Simulation summary

Within PBEsol, GaPO2Se2 (space group P1, #1) is found to have a static permittivity of 8.1.